RbTl2VCl6 (R-3) was studied in r²SCAN+U+rVV10, where its enthalpy of formation equals -1.52 eV/atom. Within r2SCAN meta-GGA, tetragonal YPd2Al2 (P4/nmm) is found to have an enthalpy of formation of -0.90 eV/atom. trigonal La3AgIn2 (P-3m1) was studied in r2SCAN meta-GGA, where its enthalpy of formation equals -0.50 eV/atom. Within r2SCAN meta-GGA, tetragonal KTl2LuF6 (I4/m) is found to have an enthalpy of formation of -3.10 eV/atom. orthorhombic Rb2K5Au5O2 (Immm) was studied in r2SCAN meta-GGA, where its enthalpy of formation equals -0.67 eV/atom. Within r2SCAN meta-GGA, hexagonal Sc2InN (P63/mmc) is found to have an enthalpy of formation of -1.33 eV/atom. tetragonal Pd4AuZn3 (P4/mmm) was studied in r2SCAN meta-GGA, where its enthalpy of formation equals -0.50 eV/atom. rhombohedral Ta2W4Mo (R-3m) was studied in r2SCAN meta-GGA, where its enthalpy of formation equals -0.13 eV/atom.